monoclinic Ti2Ni3As4 in Pm by r2SCAN+rVV10 → magnetic moment per atom 0.00 μB/atom
beta-K2SO4-type Ba2SiO4 by r2SCAN → magnetic moment per atom 0.00 μB/atom
tetragonal BaCu2O3 in P43212 by r2SCAN+U → magnetic moment per atom 0.00 μB/atom
triclinic SnMoO3 in P-1 by r2SCAN+rVV10 → magnetic moment per atom 0.00 μB/atom
hexagonal Ti7Co5B6 in P6/mmm by r2SCAN (remark: the magnetic order is undecided) → magnetic moment per atom 0.00 μB/atom
monoclinic CBi2 in Pc by r2SCAN+rVV10 → magnetic moment per atom 0.00 μB/atom
tetragonal Fe2RuAl3 in P4/mmm by r2SCAN → magnetic moment per atom 0.00 μB/atom
G-phase Ti6Co16Si7 by r2SCAN → magnetic moment per atom 0.00 μB/atom
triclinic In2Ge2Te5 in P1 by r2SCAN+rVV10 → magnetic moment per atom 0.00 μB/atom
monoclinic ZrTaVO7 in P21/m by r2SCAN+rVV10 → magnetic moment per atom 0.00 μB/atom
IrAg in Pmmn by r2SCAN → magnetic moment per atom 0.00 μB/atom
orthorhombic PdNbO4 in Imm2 by r2SCAN (remark: the magnetic order is undecided) → magnetic moment per atom 0.17 μB/atom